a film of cubic TiN(100) on orthorhombic Tl2BeF4(001) was studied in r²SCAN+rVV10 with HSE06 band edges (remark: this method failed a lab check: a barrier's change between two metals on one substrate), where its n-type barrier height equals 0.727 eV and its p-type barrier height equals 4.34 eV. Within r²SCAN+rVV10 with HSE06 band edges, Fm-3m Au(111) on Pnma SnSe(100) (remark: this method failed a lab check: a barrier's change between two metals on one substrate) is found to have an n-type barrier height of 0.618 eV and a p-type barrier height of 0.365 eV.